DFT results

We ran DFT (r2SCAN) on RbAc6P5Te2 (R-3m) and found that its bulk modulus B0 is 51 GPa.

When K2OsO4 (potassium osmate) (I4/mmm) is calculated with DFT (r2SCAN), the ρ_calc is 5.53 g/cm³, the formation energy ΔEcp relative to the most competing phases is 62 meV per atom, the energy of cohesion is 4.54 eV per atom and the Fermi-level density of states is 0.32 per eV per atom.

We ran r2SCAN+rVV10 on LaDyO2Cl2 (P4mm) and found that its bulk modulus B0 is 86 GPa.

When the (001) surface of Hf3InGaN2 (P2/m) is calculated with PET-MAD, the machine learning force field (MLFF) energy of nondissociative H2O adsorption at MLFF-relaxed geometries is -0.49 eV.

We ran DD-r2SCANH with spin-orbit coupling on Mg2W3O8 (P63mc) and found that its calculated band gap Eg is 3.5 eV.

We ran r2SCANh on PbBi4Ge5O18 (Pm) and found that its formation energy per atom is -1.5 eV per atom.

When Lu5Co6Ni5 (Imm2) is calculated with DFT (r2SCAN), the total magnetic moment per atom is 0.5 μ_B/atom.

When HfTiO4 (hafnium titanate) (P2/c) is calculated with DFT (r2SCAN), the average volume per atom is 11 Å3/atom.

We ran DFT (r2SCAN) on Na2ZrO3 (sodium zirconate) (C2/m) and found that its ρ_calc is 4.13 g/cm³, its formation energy ΔEcp relative to the most competing phases is -162 meV per atom and its energy of cohesion is 5.54 eV per atom. Measurements on Na2ZrO3 (hexagonal) find a density of 4 g/cm³.

We ran DFT (r2SCAN) on La4Ni15Br (R-3m) (remark: the magnetic order is undecided) and found that its maximum magnetic moment on an individual atom is 0.48 μ_B, its saturation magnetic polarisation Js is 0.00 T, its magnitude of the spin polarisation of the Fermi-level density of states is 0.00 % and its FM stabilisation energy against the most favourable competing order is -2 meV per magnetic atom.

When CdGaAlSnAs4(100) surface (I-4) is calculated with DFT (r2SCAN), the surface energy γ is 0.7 J/m^2.

We ran DFT (r2SCAN) on CeGe7O16 (P1) and found that its shear elastic modulus is 17 GPa and its Young modulus is 39 GPa.